Simulation summary

With r²SCAN+rVV10, we obtain for t-Hf0.5Zr0.5O2:Sc (P42/nmc) with 6.25% Sc on the cation sublattice and 1.56% charge-compensating V_O on the O sublattice (coherent with the (001) plane of the polar phase at 0% biaxial strain, in its own most stable orientation, one SQS supercell (Hf15Zr15Sc2O63)) a cell volume per cation of 33.42 Å³ and an in-plane film stress, averaged over the two in-plane directions (tensile > 0) of 1.4 GPa.